Computed values

Formula; Symmetry; System; Theory; Remark; ΔE_sub [eV]
BeZnTe2; I-42d; B substituting for Zn, 1 in 8; HSE; doubtful: it includes the strain energy of another functional's geometry; 4.1
LaRh2Cu4; I4/mmm; point defect Zr_La, 1 out of 4; HSE; -; 0.8
Ti2Mo2CN3; P3m1; point defect Sn_Ti (next to 3 C and 3 N), 1 out of 8; DFT-LDA; doubtful: it includes the strain energy of another functional's geometry; 5.8
Pt12InSn3; P4/mmm; point defect Pd_Pt (site 1 of 5), 1 out of 24; r²SCAN+rVV10; -; -0.1
CuInS2; R3m; point defect P_S (next to 1 Cu and 3 In), 1 out of 14; GGA-PBEsol; -; 0.4
D03 Fe3Ga; -; point defect Ni_Ga, 1 out of 8; AM05; doubtful: it includes the strain energy of another functional's geometry; 0.9
Sn3Si5Ge8; Pm; point defect B_Si (site 3 of 5), 1 out of 10; r²SCAN; -; 1.2
PbSi3; P-4m2; In substituting for Pb, 1 in 8; LAK; doubtful: it includes the strain energy of another functional's geometry; -0.5
Nb3In; Pm-3n; point defect Mo_Nb, 1 out of 24; HSE; doubtful: it includes the strain energy of another functional's geometry; 0.1
Pd5AgSi; P4/mmm; point defect Pb_Ag, 1 out of 4; HSE; -; -1.5
Sb2Se2Te; R-3m; point defect Al_Sb, 1 out of 26; MACE-MPA-0+D3(BJ) (machine-learned potential); -; -0.8
Ca4In2O; I4_1/amd; point defect Mg_Ca (13-fold site), 1 out of 16; optB88-vdW; doubtful: it includes the strain energy of another functional's geometry; 0.8
AgIn5; P4/mmm; point defect Mg_In (site 3 of 3), 1 out of 20; r²SCAN; -; -0.4
Mg7In2Ga2; C2/m; point defect Tl_In, 1 out of 6; MS0; doubtful: it includes the strain energy of another functional's geometry; 0.0
U2PN2; P-3m1; point defect Sb_P, 1 out of 6; DFT-LDA; doubtful: it includes the strain energy of another functional's geometry; 2.0
YSeO3F; P21/c; S substituting for Se, 1 in 4; SevenNet-l3i5 (machine-learned potential); -; -0.9